First-principles data

O2Si (P4_12_12), α-cristobalite structure, in tension along [100], other stresses relaxed; DFT (r2SCAN); Si-O bond length (most elongated bond of this type) under a tensile strain of 0% 1.614 Å; Si-O bond length (most elongated bond of this type) under a tensile strain of 1% 1.613 Å; Si-O bond length (most elongated bond of this type) under a tensile strain of 2.5% 1.612 Å; Si-O bond length (most elongated bond of this type) under a tensile strain of 5% 1.611 Å; Si-O bond length (most elongated bond of this type) under a tensile strain of 6.2% 1.611 Å; Si-O bond length (most elongated bond of this type) under a tensile strain of 6.9% 1.611 Å